Crystal  Case  Functional  Remark  Initial-state oxygen 1s core-electron binding energy minus its mean value in the film without defects [eV]  O 1s BE shift (initial state only, same atom, defective minus pristine) [eV]
a-Ga-Zn-O (cation ratio Ga:Zn = 5:1)  O atom (bonded to 3 Ga; 3.88 Å from the defect) at an O vacancy holding one H (charge +1; as H on metal; the missing O was bonded to 3 Ga; nearest metals Ga at 1.7 Å, Ga at 2.7 Å, Ga at 2.8 Å, Ga at 3.1 Å and Ga at 3.4 Å)  DFT (r2SCAN)  not checked against measurements; a learned potential made the glass; without the cell's charged background, about 0.2 eV higher per unit of positive charge; with the core hole its sign may differ  -0.06  -0.14